DFT results

CCuLa2Ru [#123]
functional: r2SCAN meta-GGA
remark: metallic, and in good metals electrons carry most of the heat
bulk over shear modulus: 2.64
longitudinal sound speed: 4.56 km/s
transverse sound speed: 2.29 km/s
mean sound speed: 2.56 km/s
Debye temperature: 274 K
minimum lattice thermal conductivity: 0.65 W/(m K)